transition-state theory on rev-vdW-DF2//r2SCAN+rVV10 predicts that the reaction O-Fe(C5H5)* + N2H4 → O-Fe(NHNH2)* + CpH (co-reactant's ligand exchange; following O-H* + FeCp2 → O-Fe(C5H5)* + CpH; the grafted Fe is bonded to one O and one OH of the surface) on α-cristobalite SiO2(101) with 4.9 single silanols per nm² (1.63 nm² cell) (remark: r2SCAN+rVV10 missed its lab check on barriers; a lower path may exist; the products lie above the transition state) has a log10(k/s⁻¹) from the adsorbed state at 400 °C of 3.6.